Relaxed structures from a DFT study of Mo on Si's site at the C core of the 90° Shockley partial in SiC (F-43m)

They can include metastable forms and reference structures, such as a clean host or a free molecule. Learned potentials proposed many of the starting structures, and made any amorphous part.

The defect in the dipole's cell (C288MoSi287, net moment 2 μB), relaxed in r2SCAN:
576
Lattice="15.0888 -15.1411 0.0158 16.9147 15.1411 -0.0209 0 0 12.3218" pbc="T T T"
Si 17.458 -12.285 0.011
C 12.052 -10.414 0.01
Si 13.834 -9.779 0.01
C 8.442 -7.879 0.017
C 13.819 -7.884 0.007
Si 15.602 -7.255 0.007
C 15.631 -5.364 0.01
C 20.926 -5.377 0.007
Si 6.601 -4.693 0.011
Si 17.414 -4.733 0.011
C 22.753 -2.897 0.028
C 27.851 -2.917 0.009
C 6.525 -2.803 0.006
C 17.532 -2.844 0.003
Si 2.876 -2.194 0.011
Si 14.031 -2.198 0.002
C 2.616 -0.308 0.032
C 14.293 -0.315 0.002
Si 0.811 0.322 0.004
Si 6.051 0.361 0.017
C 16.278 2.212 -0.003
C 27.268 2.159 0.006
Si 18.079 2.845 -0.006
Si 29.043 2.83 -0.006
Si 12.825 2.896 -0.001
C 18.154 4.735 0
C 23.548 4.687 0.029
C 12.869 4.762 0.005
Si 25.351 5.334 0.005
Si 9.351 5.371 -0.005
Si 14.631 5.377 0.002
Si 19.95 5.358 0.004
C 9.355 7.217 0.016
C 14.64 7.254 0.006
C 19.967 7.256 0.002
Si 11.114 7.846 0.026
Si 16.403 7.888 -0.001
Si 21.756 7.89 0.007
C 16.368 9.775 -0.004
C 21.732 9.791 -0.004
Si 12.848 10.354 0.015
Si 18.131 10.41 -0.007
C 18.033 12.299 -0.015
Si 14.475 12.909 -0.016
Si 22.705 -4.784 0.063
Si 10.914 0.497 0.137
Si 23.543 2.762 0.067
C 11.114 9.711 0.067
Si 24.525 -2.322 0.173
C 25.059 -0.498 0.609
Si 8.813 0.504 1.167
C 26.593 -0.494 1.317
C 9.409 -2.732 1.448
C 13.052 -12.934 1.547
C 14.737 -10.406 1.549
C 20.031 -10.366 1.53
Si 16.505 -9.771 1.547
C 11.128 -7.886 1.547
C 16.489 -7.884 1.545
C 21.778 -7.881 1.537
Si 12.926 -7.254 1.548
Si 18.26 -7.25 1.544
C 12.96 -5.353 1.549
C 18.287 -5.368 1.544
C 7.549 -5.296 1.547
Si 20.062 -4.751 1.547
Si 9.365 -4.66 1.508
Si 14.763 -4.729 1.548
C 20.146 -2.866 1.539
C 14.874 -2.836 1.548
Si 11.336 -2.153 1.526
Si 16.691 -2.202 1.54
C 22.171 -0.376 1.49
C 16.934 -0.316 1.526
Si 18.758 0.315 1.498
Si 30.175 0.313 1.512
C 3.261 2.23 1.533
C 13.648 2.218 1.54
C 18.959 2.203 1.528
C 8.45 2.317 1.466
Si 15.425 2.85 1.539
Si 20.793 2.811 1.534
Si 4.983 2.904 1.516
Si 10.203 2.938 1.527
C 15.497 4.736 1.541
C 20.845 4.715 1.543
C 26.243 4.668 1.539
C 10.226 4.783 1.543
Si 6.698 5.402 1.507
Si 11.994 5.375 1.546
Si 17.276 5.369 1.54
C 17.293 7.26 1.54
C 22.667 7.255 1.549
Si 13.755 7.871 1.549
Si 19.073 7.893 1.54
C 19.044 9.789 1.535
Si 15.473 10.395 1.539
Si 20.823 10.433 1.535
C 15.375 12.281 1.525
Si 17.113 12.932 1.524
C 16.889 14.822 1.519
Si 14.814 -12.295 1.55
Si 11.13 -9.803 1.552
Si 23.552 -7.298 1.556
Si 7.544 -7.229 1.559
C 23.549 -5.449 1.583
Si 25.3 -4.841 1.632
C 3.826 -2.812 1.555
Si 21.922 -2.266 1.556
Si 26.969 -2.33 1.556
Si 5.611 -2.143 1.568
C 5.337 -0.256 1.613
C 11.756 -0.302 1.588
Si 3.481 0.344 1.564
Si 13.499 0.327 1.558
Si 26.269 2.729 1.553
Si 22.653 5.332 1.568
C 11.998 7.238 1.56
C 13.73 9.748 1.554
C 25.266 -2.996 1.716
C 24.383 2.11 1.657
Si 23.92 0.235 1.871
C 9.091 -0.278 2.893
Si 8.6 -2.104 3.021
C 29.279 -0.336 3.011
Si 21.338 0.275 3.017
Si 27.402 0.265 2.964
Si 7.579 2.947 3.014
C 7.582 4.801 3.042
C 15.715 -12.925 3.089
Si 17.465 -12.285 3.092
C 12.049 -10.421 3.089
C 17.395 -10.401 3.087
Si 13.833 -9.782 3.087
Si 19.15 -9.76 3.081
C 8.44 -7.882 3.096
C 13.821 -7.887 3.086
C 19.131 -7.887 3.082
Si 15.605 -7.256 3.085
Si 20.896 -7.272 3.079
Si 10.234 -7.23 3.084
C 15.64 -5.365 3.084
C 20.901 -5.414 3.084
C 10.253 -5.302 3.071
Si 22.669 -4.845 3.093
Si 12.075 -4.704 3.087
Si 17.426 -4.734 3.082
Si 6.652 -4.636 3.093
C 22.674 -3.017 3.088
C 27.852 -2.905 3.103
C 12.161 -2.806 3.096
C 17.531 -2.846 3.079
C 6.647 -2.668 3.091
Si 2.869 -2.196 3.089
Si 14.02 -2.19 3.09
Si 19.321 -2.22 3.076
C 2.625 -0.306 3.087
C 14.294 -0.308 3.111
C 19.544 -0.331 3.055
Si 0.824 0.324 3.071
Si 10.865 0.342 3.091
Si 16.102 0.325 3.085
C 11.018 2.229 3.06
C 16.285 2.213 3.077
C 21.656 2.162 3.095
C 27.243 2.164 3.065
C 5.823 2.352 3.068
Si 18.085 2.844 3.072
Si 29.032 2.82 3.061
Si 12.792 2.85 3.076
C 12.852 4.73 3.083
C 18.159 4.738 3.078
C 23.545 4.684 3.129
Si 25.351 5.33 3.087
Si 9.348 5.393 3.074
Si 14.622 5.361 3.082
Si 19.956 5.363 3.082
C 9.346 7.245 3.083
C 14.636 7.242 3.085
C 19.977 7.268 3.08
Si 11.114 7.843 3.102
Si 16.402 7.882 3.081
Si 21.772 7.908 3.085
C 11.102 9.695 3.131
C 16.37 9.77 3.077
C 21.763 9.831 3.076
Si 12.837 10.356 3.095
Si 18.13 10.408 3.074
C 18.029 12.297 3.065
Si 14.468 12.917 3.056
Si 6.014 0.501 3.215
Si 23.531 2.76 3.186
Si 24.357 -2.348 3.268
C 23.844 -0.512 3.732
Si 8.106 0.51 4.251
C 22.302 -0.495 4.402
C 26.734 -0.381 4.548
C 8.439 2.319 4.549
C 13.038 -12.938 4.622
Si 14.808 -12.3 4.628
C 14.733 -10.409 4.628
C 20.03 -10.363 4.63
Si 11.148 -9.78 4.629
Si 16.503 -9.774 4.627
C 11.137 -7.873 4.623
C 16.486 -7.887 4.626
C 21.78 -7.879 4.62
Si 18.256 -7.254 4.622
Si 23.552 -7.288 4.632
Si 7.543 -7.23 4.637
Si 12.932 -7.249 4.624
C 12.965 -5.353 4.62
C 18.281 -5.374 4.622
C 23.55 -5.431 4.623
C 7.548 -5.3 4.633
Si 20.054 -4.764 4.619
Si 9.362 -4.663 4.623
Si 14.766 -4.729 4.621
C 20.132 -2.889 4.618
C 3.809 -2.83 4.623
C 14.88 -2.841 4.622
C 9.401 -2.735 4.619
Si 21.903 -2.321 4.606
Si 26.962 -2.274 4.632
Si 16.692 -2.202 4.618
Si 5.576 -2.144 4.628
C 16.936 -0.317 4.619
Si 3.42 0.336 4.646
Si 13.436 0.339 4.648
Si 18.738 0.319 4.6
Si 30.154 0.31 4.57
C 3.254 2.23 4.622
C 13.637 2.22 4.622
C 18.947 2.209 4.615
Si 15.423 2.846 4.617
Si 20.773 2.826 4.618
Si 26.338 2.808 4.637
Si 4.979 2.91 4.62
Si 10.197 2.893 4.596
C 15.495 4.734 4.622
C 20.838 4.726 4.626
C 26.278 4.713 4.622
C 10.222 4.755 4.604
Si 22.646 5.344 4.649
Si 6.7 5.4 4.593
Si 11.988 5.365 4.624
Si 17.276 5.366 4.619
C 11.996 7.23 4.635
C 17.292 7.256 4.621
C 22.664 7.262 4.63
Si 13.755 7.865 4.625
Si 19.072 7.888 4.62
C 13.731 9.739 4.623
C 19.04 9.782 4.614
Si 15.472 10.396 4.614
Si 20.817 10.423 4.614
C 15.374 12.286 4.602
Si 17.113 12.933 4.602
C 16.89 14.825 4.584
Si 25.309 -4.829 4.68
C 25.28 -2.976 4.74
Si 11.294 -2.155 4.651
C 5.164 -0.282 4.682
C 11.575 -0.272 4.695
C 24.556 2.143 4.741
Si 24.988 0.26 4.954
C 7.826 -0.284 5.961
Si 21.508 0.273 6.041
Si 22.703 -4.781 6.145
Si 19.327 -2.215 6.147
Si 8.319 -2.137 6.093
C 19.63 -0.333 6.099
C 29.362 -0.339 6.126
Si 27.568 0.264 6.081
C 21.687 2.168 6.133
C 5.874 2.255 6.144
Si 7.588 2.932 6.101
C 7.58 4.787 6.127
Si 9.351 5.371 6.14
C 9.354 7.217 6.139
C 18.033 12.299 6.146
Si 14.475 12.908 6.143
C 15.708 -12.927 6.171
Si 17.458 -12.285 6.172
C 12.052 -10.415 6.171
C 17.394 -10.397 6.168
Si 13.834 -9.779 6.17
Si 19.147 -9.742 6.162
C 8.441 -7.879 6.177
C 13.819 -7.884 6.166
C 19.136 -7.868 6.163
Si 15.602 -7.255 6.165
Si 20.906 -7.251 6.16
Si 10.239 -7.239 6.164
C 15.631 -5.364 6.161
C 20.925 -5.377 6.163
C 10.269 -5.328 6.151
Si 6.601 -4.693 6.172
Si 12.087 -4.716 6.162
Si 17.413 -4.733 6.155
C 22.751 -2.893 6.177
C 27.852 -2.918 6.166
C 6.525 -2.803 6.167
C 12.193 -2.825 6.161
C 17.53 -2.844 6.157
Si 2.876 -2.194 6.172
Si 14.031 -2.198 6.163
C 2.616 -0.308 6.193
C 14.293 -0.315 6.164
Si 0.811 0.322 6.165
Si 16.092 0.323 6.152
Si 6.051 0.361 6.178
C 16.278 2.211 6.159
C 27.267 2.158 6.166
C 11.072 2.342 6.154
Si 18.079 2.844 6.155
Si 23.543 2.761 6.225
Si 29.043 2.83 6.154
Si 12.825 2.896 6.161
C 18.154 4.735 6.162
C 23.548 4.686 6.189
C 12.869 4.762 6.167
Si 25.351 5.334 6.165
Si 14.631 5.377 6.164
Si 19.95 5.358 6.165
C 14.64 7.254 6.167
C 19.967 7.256 6.163
Si 11.114 7.846 6.174
Si 16.403 7.888 6.161
Si 21.756 7.89 6.168
C 11.112 9.709 6.191
C 16.368 9.775 6.157
C 21.732 9.791 6.157
Si 12.846 10.354 6.159
Si 18.131 10.41 6.154
Si 24.523 -2.324 6.331
Si 10.914 0.497 6.299
C 25.057 -0.499 6.769
Si 8.814 0.504 7.327
C 26.592 -0.493 7.477
C 23.621 -5.489 7.582
C 9.409 -2.732 7.609
C 22.166 -0.36 7.64
C 8.449 2.318 7.627
C 13.051 -12.935 7.707
Si 14.813 -12.297 7.711
C 14.735 -10.408 7.709
C 20.03 -10.369 7.691
Si 11.13 -9.803 7.712
Si 16.502 -9.774 7.708
C 11.128 -7.886 7.707
C 16.483 -7.887 7.705
C 21.776 -7.881 7.697
Si 12.927 -7.254 7.708
Si 18.251 -7.254 7.702
Si 23.561 -7.32 7.686
Si 7.544 -7.229 7.72
C 12.961 -5.353 7.708
C 18.261 -5.37 7.691
C 7.549 -5.295 7.708
Si 9.366 -4.66 7.669
Si 14.765 -4.73 7.706
Si 20.028 -4.746 7.684
C 20.139 -2.863 7.692
C 3.826 -2.812 7.716
C 14.876 -2.838 7.708
Si 26.971 -2.329 7.714
Si 11.337 -2.152 7.688
Si 16.693 -2.204 7.699
Si 21.911 -2.247 7.692
Si 5.611 -2.143 7.729
C 16.936 -0.318 7.687
Si 3.481 0.343 7.724
Si 13.5 0.327 7.72
Si 18.761 0.313 7.658
Si 30.174 0.312 7.672
C 3.26 2.228 7.694
C 13.648 2.218 7.702
C 18.961 2.201 7.689
Si 26.268 2.729 7.713
Si 15.426 2.85 7.702
Si 20.794 2.809 7.693
Si 4.982 2.902 7.677
Si 10.201 2.943 7.686
C 15.497 4.737 7.703
C 20.846 4.713 7.703
C 26.243 4.668 7.7
C 10.222 4.791 7.699
Si 22.654 5.332 7.728
Si 6.697 5.4 7.667
Si 11.991 5.379 7.706
Si 17.276 5.369 7.702
C 11.991 7.242 7.718
C 17.292 7.26 7.702
C 22.667 7.255 7.71
Si 13.751 7.872 7.708
Si 19.072 7.893 7.702
C 13.721 9.749 7.71
C 19.043 9.788 7.697
Si 15.468 10.396 7.698
Si 20.822 10.432 7.696
C 15.374 12.281 7.685
Si 17.111 12.931 7.684
C 16.888 14.821 7.679
Si 25.328 -4.839 7.764
C 5.336 -0.257 7.774
C 11.756 -0.301 7.75
C 24.383 2.112 7.816
C 25.269 -2.996 7.873
Si 23.919 0.24 8.027
C 9.092 -0.277 9.054
Si 27.403 0.266 9.125
C 15.712 -12.93 9.25
C 12.048 -10.422 9.25
C 17.387 -10.411 9.248
Si 13.832 -9.783 9.248
Si 19.14 -9.773 9.242
C 13.819 -7.888 9.247
C 19.108 -7.909 9.243
Si 15.602 -7.258 9.246
Si 20.868 -7.298 9.239
Si 10.235 -7.23 9.245
C 20.745 -5.454 9.243
C 15.636 -5.368 9.245
C 10.255 -5.302 9.232
Si 12.078 -4.704 9.248
Si 17.419 -4.736 9.243
C 22.665 -2.92 9.238
C 17.532 -2.848 9.24
Si 2.868 -2.197 9.25
Si 19.323 -2.222 9.236
Si 8.601 -2.104 9.182
C 2.624 -0.307 9.248
C 19.547 -0.333 9.217
C 29.28 -0.336 9.172
Si 0.822 0.321 9.231
Si 16.104 0.323 9.246
Si 21.34 0.276 9.179
C 11.016 2.234 9.221
C 16.286 2.212 9.239
C 27.242 2.164 9.226
C 5.823 2.351 9.229
Si 18.087 2.842 9.234
Si 29.031 2.819 9.221
Si 7.579 2.947 9.175
Si 12.79 2.853 9.237
C 12.848 4.734 9.244
C 18.16 4.736 9.239
C 7.58 4.801 9.203
Si 25.352 5.33 9.247
Si 9.344 5.396 9.234
Si 14.62 5.362 9.243
Si 19.957 5.361 9.243
C 14.631 7.244 9.246
C 9.34 7.253 9.243
C 19.978 7.266 9.241
Si 16.398 7.883 9.242
Si 21.772 7.907 9.246
C 16.364 9.77 9.238
C 21.763 9.831 9.236
Si 18.127 10.407 9.235
C 18.027 12.296 9.225
Si 14.468 12.917 9.217
Si 17.461 -12.291 9.253
C 8.441 -7.882 9.257
Mo 22.674 -4.908 9.26
Si 6.652 -4.636 9.254
C 27.852 -2.903 9.264
C 12.163 -2.806 9.257
C 6.646 -2.668 9.253
Si 14.022 -2.192 9.251
C 14.296 -0.309 9.272
Si 10.864 0.345 9.252
C 21.658 2.163 9.257
Si 23.533 2.762 9.347
C 23.545 4.685 9.29
Si 11.11 7.848 9.263
C 11.096 9.701 9.292
Si 12.834 10.358 9.256
Si 24.372 -2.331 9.428
Si 6.014 0.501 9.376
C 23.85 -0.495 9.895
Si 8.106 0.51 10.412
C 22.305 -0.481 10.575
C 26.737 -0.378 10.711
Si 30.154 0.309 10.732
C 8.438 2.32 10.71
C 16.89 14.824 10.746
C 13.037 -12.939 10.784
Si 14.807 -12.302 10.789
C 14.731 -10.411 10.79
C 20.028 -10.365 10.791
Si 11.148 -9.78 10.79
Si 16.5 -9.777 10.788
C 11.138 -7.872 10.784
C 16.48 -7.89 10.788
C 21.778 -7.877 10.781
Si 18.248 -7.258 10.786
Si 23.563 -7.311 10.823
Si 7.543 -7.23 10.798
Si 12.932 -7.249 10.786
C 12.967 -5.353 10.783
C 18.256 -5.377 10.797
C 7.549 -5.3 10.794
Si 20.021 -4.761 10.802
Si 9.363 -4.663 10.784
Si 14.769 -4.731 10.786
C 20.128 -2.888 10.785
C 3.808 -2.831 10.784
C 14.883 -2.842 10.784
C 9.402 -2.734 10.78
Si 21.897 -2.309 10.787
Si 26.965 -2.27 10.796
Si 11.294 -2.155 10.811
Si 16.695 -2.205 10.782
Si 5.576 -2.144 10.789
C 5.164 -0.282 10.843
C 16.939 -0.319 10.781
Si 3.419 0.335 10.807
Si 13.436 0.339 10.808
Si 18.742 0.317 10.763
C 3.253 2.228 10.783
C 13.637 2.22 10.781
C 18.949 2.207 10.777
Si 15.423 2.846 10.777
Si 20.775 2.824 10.782
Si 26.34 2.81 10.799
Si 4.978 2.908 10.781
Si 10.195 2.898 10.759
C 15.494 4.734 10.782
C 20.839 4.724 10.788
C 26.279 4.714 10.783
C 10.218 4.763 10.77
Si 22.647 5.344 10.81
Si 6.699 5.399 10.755
Si 11.985 5.369 10.787
Si 17.275 5.366 10.78
C 11.989 7.235 10.8
C 17.291 7.256 10.78
C 22.664 7.261 10.791
Si 13.751 7.866 10.788
Si 19.071 7.888 10.781
C 13.723 9.741 10.79
C 19.039 9.781 10.774
Si 15.468 10.396 10.777
Si 20.816 10.423 10.775
C 15.373 12.286 10.763
Si 17.112 12.932 10.763
C 23.626 -5.476 10.949
Si 25.339 -4.827 10.872
C 25.282 -2.973 10.904
C 11.575 -0.271 10.855
C 24.558 2.149 10.905
Si 24.994 0.267 11.12
C 7.826 -0.284 12.122
Si 21.512 0.271 12.213
Si 27.57 0.264 12.244
C 15.708 -12.926 12.331
C 17.394 -10.397 12.329
Si 19.147 -9.742 12.323
C 19.136 -7.868 12.324
Si 20.906 -7.251 12.322
Si 10.239 -7.239 12.325
C 10.269 -5.328 12.312
Si 12.087 -4.716 12.323
C 12.193 -2.825 12.322
Si 19.33 -2.216 12.317
Si 8.319 -2.138 12.254
C 19.632 -0.333 12.265
C 29.363 -0.339 12.288
Si 16.092 0.323 12.312
C 21.688 2.166 12.301
C 5.874 2.256 12.306
C 11.072 2.342 12.314
Si 7.588 2.932 12.263
C 7.58 4.788 12.289
